Computed values

| formula | symmetry | theory | result |
|---|---|---|---|
| TlSbS2 | P21/m | PBE, averaged at 300 K | avg. mh* 0.69 m_0 |
| chalcopyrite AgFeSe2 | - | r2SCAN, averaged at 300 K | avg. mh* 0.81 m_0 |
| CsRbPb2Br6 | Pm | r2SCAN+rVV10, averaged at 300 K | avg. mh* 0.32 m_0 |
| OsSbSe | P21/c | r2SCAN, averaged at 300 K | avg. mh* 1.00 m_0 |
| Hg3ZrS2Cl6 | P21/c | a calculation of effective masses (r2SCAN on HSE06+D3's structure, without spin-orbit coupling) | avg. mh* 3.35 m_0; electron density-of-states effective mass 2.12 m_0; lightest principal electron mass 1.06 m_0; effective electron mass mn* in the direction of largest mass 1.63 m_0; vertical energy gap from the conduction band edge to the next band up 0.00 eV; hole density-of-states effective mass 4.75 m_0 |
| Ca6GeN2Se | Cmmm | r2SCAN, averaged at 300 K | avg. mh* 0.32 m_0 |
| Na3AuO | Pm-3m | r2SCAN, averaged at 300 K | avg. mh* 1.30 m_0 |
| Ruddlesden–Popper Cs2SnI2Cl2 | I4/mmm | r2SCAN+rVV10, averaged at 300 K | avg. mh* 0.28 m_0 |
| Li2BiO2(OH) | Pm | r2SCAN+D4, averaged at 300 K | avg. mh* 0.78 m_0 |
| MgGeI4 | P2/m | r2SCAN+rVV10, averaged at 300 K | avg. mh* 1.03 m_0 |
| KMg2Zn2P3 | R-3m | PBEsol, averaged at 300 K | avg. mh* 0.47 m_0 |
| Cs2AsP2 | Fmmm | r2SCAN, averaged at 300 K | avg. mh* 0.927 m_0 |
| Ga2AsSeBr | Cmc21 | r2SCAN, averaged at 300 K | avg. mh* 0.86 m_0 |
| MgThN2 | P3m1 | r2SCAN+rVV10, averaged at 300 K | avg. mh* 0.74 m_0 |
| ScGaO3 | P63cm | r2SCAN, averaged at 300 K | avg. mh* 2.80 m_0 |
| K2Pb2Ge2O7 | P-3 | r2SCAN, averaged at 300 K | avg. mh* 3.365 m_0 |